lead beryllium zinc selenide PbBeZn2Se4 (P3m1) | MACE-MPA-0 (machine-learned potential) | lowest zone-centre optic mode frequency (negative when imaginary): 16.06 cm^-1